DFT results

1. 3R-CaSi₂ [R-3m]: r²SCAN formation energy -0.4 eV per atom; vs expt.: CaSi2 (C12, R-3m): formation enthalpy -0.522 eV/atom (298 K)
2. K4HCl3 [Pm-3m]: PET-OMAD-S (machine-learned potential) formation energy -1.5 eV per atom